Simulation summary

We ran revPBE on a Ge substitutional on Al (next to 8 Al, 1 Nb and 3 Ta) in ordered Ta₀.₅Nb₀.₅Al₃ [C2/m, No. 12] (substituted fraction x = 1/18) (remark: doubtful: it includes the strain energy of another functional's geometry) and found that its substitution energy is 0.82 eV. We ran GGA-PBE on a Si substitutional on Al in AlTaO₄ (aluminium tantalate) [Cmmm, No. 65] (substituted fraction x = 1/4) (remark: doubtful: it includes the strain energy of another functional's geometry) and found that its substitution energy is 2.01 eV.